Calculated properties

Al7BN8 (Cm), C on B's site, an ordered alloy by r²SCAN with HSE06 band edges (remark: this method missed its lab check on levels) => zero-phonon line (ZPL) for hole capture at q = 0 3.10 eV, lattice reorganization energy λ (h⁺ capture, initial q = 0) 0.82 eV, average phonon energy for hole capture in charge state 0 91 meV, lower limit of the Huang-Rhys parameter for hole capture at q = 0 9.0, ΔEb (classical, nonradiative hole capture, q = 0) 1.59 eV, emission FWHM at 300 K for hole capture in charge state 0 0.66 eV
AlAs, Ag-on-Al substitution by HSE06 hybrid DFT (remark: may be too deep) => zero-phonon line for electron capture in charge state -1 0.98 eV, lattice relaxation energy for electron capture by the -1 charge state 0.17 eV, average phonon energy ⟨ħω⟩ for electron trapping at a defect of charge -1 40 meV, lower limit of the Huang-Rhys parameter for electron capture at q = -1 4.2, classical electron capture barrier ΔEb (initial charge -1) 0.99 eV, peak photon energy emitted if electron capture by the -1 charge state is radiative 0.82 eV
ordered Sc0.125Al0.875N (No. 8), Zr-on-Al substitution, atomically ordered alloy, substitution at the 2a Wyckoff site, 4 neighbouring N atoms, average site–N distance 1.91 Å by DD-RSH-CAM (remark: this method missed its lab check on levels) => zero-phonon line (ZPL) for hole capture at q = 0 4.85 eV, lattice reorganization energy λ (h⁺ capture, initial q = 0) 0.87 eV, average phonon energy for hole capture in charge state 0 74 meV, lower limit of the Huang-Rhys parameter for hole capture at q = 0 11.6, ΔEb (classical, nonradiative hole capture, q = 0) 4.59 eV, PL band maximum ħω_max for radiative capture of a VBM hole in charge state 0 3.99 eV
tetragonal ZrO2, Mg interstitial by DD-RSH-CAM (remark: a lower state may be missing; this method missed its lab check on levels) => zero-phonon line (ZPL) for hole capture at q = +1 5.83 eV, lattice reorganization energy λ (h⁺ capture, initial q = +1) 1.06 eV, average phonon energy for hole capture in charge state +1 70 meV, lower limit of the Huang-Rhys parameter for hole capture at q = +1 15.0, ΔEb (classical, nonradiative hole capture, q = +1) 5.37 eV, PL band maximum ħω_max for radiative capture of a VBM hole in charge state +1 4.77 eV